{"formula": "ordered Sn1.5Si1.5N4", "sg": "C2", "xc": "TASK", "remark": "doubtful", "hole mass (harmonic mean over directions) [m_e]": 1.565}